An As_S center (site 2 of 3) in monoclinic W3NbS3Se5 (space group #6) (1 in 6) was studied in r2SCAN+SOC, where its DOS within ~0.4 eV of EF equals 0.359 states/eV per atom. Within LDA, triclinic Al5Ag3 (space group #1) is found to have a DOS within ~0.4 eV of EF of 0.294 states/eV per atom. A Li_Au center in tetragonal AuCa2Sr (space group #123) (1 in 8) was studied in r2SCAN+rVV10+SOC, where its DOS within ~0.4 eV of EF equals 0.857 states/eV per atom. A Ge_Si center (next to 1 Rh, 1 Si and 7 Y) in triclinic RhY3Si3 (space group #2) (1 in 12) was studied in HSE06, where its DOS within ~0.4 eV of EF equals 0.429 states/eV per atom. trigonal In3CuNi (space group #156) was studied in BEEF-vdW, where its DOS within ~0.4 eV of EF equals 0.275 states/eV per atom. Within r2SCAN+rVV10, an O_i^{0} center in orthorhombic NiBa4 (space group #43) (30-atom cell) is found to have a DOS within ~0.4 eV of EF of 0.924 states/eV per atom. Within r2SCAN, a Zn_Cu center in monoclinic CuTi5Sb2 (space group #15) (1 in 4) is found to have a DOS within ~0.4 eV of EF of 1.011 states/eV per atom. Zn substituting for In in ScZrIn (space group P63/mmc) (1 in 12) was studied in HSEsol (remark: doubtful: the cells may differ in a second way, such as a distortion that only some of them made, so their differences needn't come from the stated change), where its DOS within ~0.4 eV of EF equals 0.768 states/eV per atom. A C_N center in tetragonal Mn3N2 (space group #123) (1 in 16) was studied in r2SCAN, where its DOS within ~0.4 eV of EF equals 0.313 states/eV per atom, its spin polarization around the Fermi energy equals -2.34 %, its total magnetic moment per cell equals 0.505 μB and its largest atomic spin magnetic moment equals 3.532 μB. Within HSE06, a v_Ce^{0} center (21-fold site) in tetragonal NiCeB4 (space group #139) (24-atom cell) is found to have a DOS within ~0.4 eV of EF of 0.397 states/eV per atom. tetragonal NiPt9Mg2 (space group #123) was studied in r2SCAN, where its DOS within ~0.4 eV of EF equals 0.945 states/eV per atom. A neutral Ir vacancy (site 2 of 3) in W4Ir5Zn (space group P4/mmm) (40-atom cell) was studied in EV93, where its DOS within ~0.4 eV of EF equals 0.507 states/eV per atom. Within r2SCAN+rVV10+SOC, a neutral H interstitial in Hf3NbV8 (space group Cm) (36-atom cell) (remark: doubtful: the cells may differ in a second way, such as a distortion that only some of them made, so their differences needn't come from the stated change) is found to have a DOS within ~0.4 eV of EF of 1.481 states/eV per atom. Within r2SCAN, a neutral Cu-on-Co antisite (next to 9 Co and 3 Cu) in Co2AgCu (space group Cm) (36-atom cell) is found to have a DOS within ~0.4 eV of EF of 0.595 states/eV per atom, a spin polarization around the Fermi energy of -56.73 %, a total magnetic moment per cell of 31.46 μB and a largest atomic spin magnetic moment of 2.014 μB. Within LDA, a Nb_Ti center (next to 4 Bi and 8 Ti) in tetragonal BiTi7 (space group #139) (1 in 28) is found to have a DOS within ~0.4 eV of EF of 1.409 states/eV per atom. InSnSb2 (space group R-3m) was studied in r2SCAN, where its DOS within ~0.4 eV of EF equals 0.477 states/eV per atom.